First-principles data

According to r²SCAN+rVV10, sodium magnesium oxide (Na₆MgO₄) (space group P6₃mc, no. 186) has a mass per unit volume of 2.64 g cm⁻³, an energy relative to competing phases of 15 meV atom⁻¹ and an atomization energy per atom of 3.49 eV per atom. According to r²SCAN+rVV10, AgCSO₃F₃ (space group R-3, no. 148) has a layer exfoliation energy of 9.3 meV/Å^2. At the r²SCAN+rVV10 level, the (103) face of barium copper antimonide (BaCuSb₂) (space group P4/nmm, no. 129) shows a work function Φ of 3.9 eV. At the r²SCAN+rVV10 level, yttrium hafnium nitride (YHfN₂) (space group R-3m, no. 166) shows a mass per unit volume of 9.59 g cm⁻³, an energy relative to competing phases of -17 meV atom⁻¹, an atomization energy per atom of 7.24 eV per atom and an electronic density of states at the Fermi level N(EF) of 0.21 per eV per atom.